- one H2O molecule on free-standing monolayer 1H-WSe2 with two Se vacancies, one in each face and as close as they can be, in its physisorption well: r2SCAN+rVV10 (remark: the molecule can also react with the sheet) maximum displacement of the membrane atoms 0.01 Å, total spin moment M_s 0.00 Bohr magnetons
- clean NiSi(010) (Pnma setting, b the shortest axis), O atom (in OS; bonded to S, and to Si of the surface) of reacted SOCl2 (split into OS (on Ni and Si) and 2 × Cl (on Si)), adsorbate coverage of 0.89 per nm²: RPBE ΔSCF on r2SCAN+rVV10 geometries (remark: its lab check passed, but had no case like this; the thin slab distorts; the surface is metastable, as it has a lower form; other products may be lower) O 1s BE (vs. E_F, one-point calibration to experiment) 530.90 eV